The reaction O-H* + Ru(cymene)(chd) → O-Ru(chd)(cymene·H)* (Ru(cymene)(chd) = (1,3-cyclohexadiene)(p-cymene)ruthenium) on methylated a-SiO2 (SiOCH model) with 2.8 Si-CH3 and 1.4 OH per nm² (1.45 nm² periodic slab model) was studied in rev-vdW-DF2//r2SCAN+rVV10 (remark: r2SCAN+rVV10 missed its lab check on barriers; a lower path may exist; one patch of a glass that a learned potential made; the slab may have a lower form), where its activation barrier relative to the adsorbed state equals 1.56 eV and its transition-state level, with the zero of energy at the separated reactants equals 0.77 eV. The etch step (*Si)2(*SiH)Si(OH) + HF(g) + HF(g) → (*Si)2(*SiH)SiF + HF(g) + H2O(g) (HF replacing OH, with a second HF as the proton's relay) on OH/H-terminated Si(100)-(2×1), one OH and one H per dimer, with the OH groups all on one side of the row (in-plane supercell area: 1.18 nm2) was studied in rev-vdW-DF2//r2SCAN+rVV10 (remark: r2SCAN+rVV10 missed its lab check on barriers; a barrierless path may exist; a higher saddle may lie on the way; the saddle covers only a later part of the step), where its Ea from the adsorbed state equals 0.52 eV, its relative energy of the transition state, with the separated reactants as zero equals -0.63 eV and its overall barrier including desorption (largest rise from any state to a later one) equals 0.82 eV. Within rev-vdW-DF2//r2SCAN+rVV10, the etch step (*N)2SiF2 + CHF3(g) → (*N)SiF3 + *N(CHF2) (CHF3 breaking the Si-N back bond; once the site has reacted with 1 HF) on a-Si3N4 (4.3 F nm⁻², 4.3 NH nm⁻²) (Si center, neighbors before reaction F (1.58 Å), F (1.58 Å), N (1.72 Å) and N (1.74 Å), scission of the 1.72 Å bond, 1.16 nm² cell) (remark: r2SCAN+rVV10 missed its lab check on barriers; its edge-sharing tetrahedra may be unusually reactive; one patch of a glass that a learned potential made; one site of one small amorphous model; the surface is metastable, as it has a lower form) is found to have an Ea (from the adsorbed state) of 2.86 eV, a transition-state energy minus the sum of the isolated reactant energies of 2.49 eV, a reverse activation barrier of 3.11 eV and an overall activation barrier ΔE‡ (largest uphill difference between any state and a subsequent one) of 2.86 eV. Within rev-vdW-DF2//r2SCAN+rVV10, the reaction O-H* + Mo(PhEt)2 → O-Mo(PhEt)(PhEt·H)* (Mo(PhEt)2 = bis(ethylbenzene)molybdenum) at a full inhibitor layer of acetylacetone (enol) (bound by Hacac + OH* → C5H7O2* + H2O; 3.6 per nm²) on amorphous Al2O3 with 7.2 OH per nm² (1.11 nm² cell) (remark: not checked against measurements; a higher saddle may lie on the way; crowded by its periodic images; one patch of a glass that a learned potential made; the slab has a lower form) is found to have an activation barrier relative to the adsorbed state of 4.87 eV. The reaction OH* + BuSH → SBu* + H2O (BuSH = butanethiol) on GaN(0001), with OH on three in four of the top Ga atoms and H2O on the rest (1.05 nm² cell) was studied in rev-vdW-DF2//r2SCAN+rVV10 (remark: r2SCAN+rVV10 missed its lab check on barriers; a lower path may exist; other bonds change too; the polar slab has an unscreened field; the slab has a lower form), where its activation barrier relative to the adsorbed state equals 1.11 eV and its transition-state level, with the zero of energy at the separated reactants equals 0.53 eV. The reaction nPrCOOH → C4H7O* + O* + H* (in which further bonds part too; nPrCOOH = butanoic acid) on clean (110) facet of W (1.13 nm² periodic slab model) was studied in RPBE//r2SCAN+rVV10 (remark: r2SCAN+rVV10 missed its lab check on barriers; the adsorbed molecule has a nearly broken bond), where its activation barrier relative to the adsorbed state equals 0.52 eV. The reaction H2O(g) → OH* + H* (dissociative adsorption; OH goes to the Si atom and H to the Ge atom) at the two atoms of one dimer (bare Si and bare Ge) on clean Si(001)-2×1 (2.36 nm² cell) was studied in r2SCAN+rVV10 (remark: this method missed its lab check on barriers), where its Ea from the adsorbed state equals 0.53 eV, its ΔE‡ measured from the infinitely separated reactants equals -0.42 eV and its barrier for the reverse reaction equals 1.87 eV. The reaction Ru(EtCp)* + H2 → RuH(EtCp)* + H* (with that H on an atom that held the fragment) on OH-terminated a-Ta2O5 (4.7 groups/nm²) following O–H* + Ru(C5H4C2H5)2(g) → O–Ru(C5H4C2H5)* + C5H5C2H5(g) (1.27 nm² periodic slab model) was studied in r2SCAN+rVV10 (remark: not checked against measurements; one patch of a glass that a learned potential made; the adsorbed molecule has a nearly broken bond; the slab has a lower form), where its activation barrier relative to the adsorbed state equals 1.25 eV. Within rev-vdW-DF2//r2SCAN+rVV10, the etch step *RuCl + *Cl → RuCl2(g) (the Ru is an adatom, and takes Cl from the terrace) on Ru(0001) + 1.0 Cl nm⁻² (terrace) (in-plane supercell area: 1.01 nm2) (remark: not checked against measurements; a higher saddle may lie on the way) is found to have a barrier height of 0.59 eV and a transition-state energy relative to the adsorbed products of 0.38 eV. The reaction OH* + aniline → NHPh* + H2O (surface group's replacement) on hydroxylated anatase TiO2(001) (4.7 terminal OH nm⁻²) (1.28 nm² simulation cell) was studied in rev-vdW-DF2//r2SCAN+rVV10 (remark: not checked against measurements; the barrier may be largely the molecule's release from another site), where its Ea from the adsorbed state equals 1.14 eV, its ΔE‡ measured from the infinitely separated reactants equals 0.26 eV, its energy barrier of the reverse surface reaction, from adsorbed products equals 0.08 eV and its overall energy barrier including desorption (largest rise from any state to a later one) equals 1.35 eV. Within r2SCAN+rVV10, the reaction C2H3O2* → CH3* + CO2 at a full inhibitor layer of acetic acid (bound by AcOH → C2H3O2* + ½ H2; 5.6 per nm²) on clean TiN(100) surface (1.78 nm² periodic slab model) (remark: this method missed its lab check on layers' densities and losses; a higher saddle may lie on the way) is found to have a barrier height of 2.62 eV. The reaction Ga (adatom) + In (top layer) → Ga (top layer) + In (adatom) (an adatom's exchange into the top layer) on bare InN(10-10) (1.61 nm² simulation cell) was studied in rev-vdW-DF2//r2SCAN+rVV10 (remark: not checked against measurements), where its forward activation energy equals 1.19 eV and its barrier for the reverse reaction equals 2.10 eV. Within rev-vdW-DF2//r2SCAN+rVV10, the reaction MoCl5 → MoCl4* + Cl* at a full inhibitor layer of aniline (bound by aniline + OH* → C6H6N* + H2O; 4.2 per nm²) on OH-terminated amorphous HfO2 (6.7 OH nm⁻²) (1.19 nm² periodic slab model) (remark: not checked against measurements; an unconfirmed saddle; one patch of a glass that a learned potential made; the adsorbed precursor is ionized, so this holds only at about one per cell) is found to have an activation barrier relative to the adsorbed state of 2.08 eV. The reaction O-H* + Ru(EtCp)(NC4H4) → O-Ru(NC4H4)* + EtCpH (Ru(EtCp)(NC4H4) = (ethylcyclopentadienyl)(pyrrolyl)ruthenium) on Cu2O(100) with bridging OH at an areal density of 5.6/nm², standing in for copper's native oxide (1.43 nm² periodic slab model) was studied in rev-vdW-DF2//r2SCAN+rVV10 (remark: r2SCAN+rVV10 missed its lab check on barriers; a lower path may exist), where its activation barrier relative to the adsorbed state equals 2.08 eV and its transition-state level, with the zero of energy at the separated reactants equals 1.11 eV. Within RPBE//r2SCAN+rVV10, the reaction NH2* + H* → NH3(g) (recombinative desorption) at two neighbouring top atoms (Ga-NH2 and Ga-H) on otherwise H-terminated GaN(0001) with one Al atom substituted at the nearest equivalent top-layer site not bonded to the reaction site (θ_H = 0.75 ML, cell area 1.05 nm²) (remark: r2SCAN+rVV10 missed its lab check on barriers; the surface rearranged as it relaxed) is found to have a barrier height with respect to the start of the path of 1.46 eV, an energy barrier of the reverse surface reaction, from adsorbed products of 0.55 eV and an overall energy barrier including desorption (largest rise from any state to a later one) of 2.13 eV. Within r2SCAN+rVV10, the reaction Si-CH3 + HCl → Si-Cl + CH4 of one molecule with one Si-CH3 bond in amorphous carbon-doped silicon oxide (SiCOH) with a methyl/Si molar ratio of unity (represented by Si22C22O33H66) (for the bond with the lowest-energy transition state found) (remark: barely checked against measurements; the glass is a bond-switching model; probably about 0.2 eV too low, to judge by coupled cluster on molecules) is found to have a transition-state energy above the molecule's lowest state beside the bond of 1.50 eV.